Simulation summary

PBEsol gives the Fe$_{\mathrm{Mn}}$ defect in MnSe (#119) (1 in every 16 substituted) a substitution energy of 0.80 eV.

r2SCAN+SOC gives the Cd$_{\mathrm{Ag}}$ defect in La$_2$RuAgC (#123) (1 in every 6 substituted) a substitution energy of -0.16 eV.

r2SCAN gives the Zn$_{\mathrm{Al}}$ defect in AuAl (#140) (1 in every 16 substituted) a substitution energy of 0.65 eV.

SevenNet-l3i5 (machine-learned potential) predicts that the Ag$_{\mathrm{Ru}}$ defect in BaRuIn$_3$ (#166) (1 in every 7 substituted) has a substitution energy of -0.06 eV.

mBEEF predicts that the Bi$_{\mathrm{Se}}$ defect (site 2 of 3) in ordered RbSbS$_{0.5}$Se$_{1.5}$ (#1) (1 in every 12 substituted) (remark: doubtful: it includes the strain energy of another functional's geometry) has a substitution energy of 2.30 eV.

HSE06 gives the N$_{\mathrm{O}}$ defect in Ba$_3$SnO (#74) (1 in every 6 substituted) a substitution energy of 4.36 eV.

SevenNet-0 (machine-learned potential) gives the F$_{\mathrm{O}}$ defect in Y$_2$AuP$_2$O (#12) (1 in every 6 substituted) a substitution energy of -0.18 eV.

LDA gives the Ta$_{\mathrm{Zr}}$ defect in ZrSnPtS$_6$ (#156) (1 in every 4 substituted) (remark: doubtful: it includes the strain energy of another functional's geometry) a substitution energy of 1.74 eV.

r2SCAN+SOC predicts that the Sb$_{\mathrm{As}}$ defect in BaRh$_2$SnAs (#107) (1 in every 5 substituted) (remark: doubtful: it includes the strain energy of another functional's geometry) has a substitution energy of 0.62 eV.

PET-OMat-S (machine-learned potential) gives Si substituting for S in zinc-blende ZnS (F-43m) (1 in 16) a substitution energy of 4.35 eV.

MACE-MPA-0 (machine-learned potential) predicts that Ge substituting for Si in Sc3SiC (Pm-3m) (1 in 8) has a substitution energy of -0.37 eV.

PET-OMat-S (machine-learned potential) gives the Ni$_{\mathrm{Fe}}$ defect in RbFeS$_2$ (#71) (1 in every 8 substituted) a substitution energy of 0.30 eV.

PET-MAD-S 1.6 (machine-learned potential) predicts that the Hg$_{\mathrm{Zn}}$ defect in Pt$_5$PdZn$_2$ (#55) (1 in every 8 substituted) has a substitution energy of 1.59 eV.

PET-OMat-S (machine-learned potential) gives the As$_{\mathrm{Te}}$ defect (site 2 of 3) in ordered CdSe$_{0.25}$Te$_{0.75}$ (#7) (1 in every 12 substituted) a substitution energy of 1.15 eV.

PBEsol predicts that the Rh$_{\mathrm{Al}}$ defect in gahnite (ZnAl$_2$O$_4$) (1 in every 8 substituted) has a substitution energy of 5.91 eV.

r2SCAN+SOC gives the Ag$_{\mathrm{Mg}}$ defect (12-fold site) in Mg$_2$Si (#62) (1 in every 16 substituted) (remark: doubtful: it includes the strain energy of another functional's geometry) a substitution energy of 0.33 eV.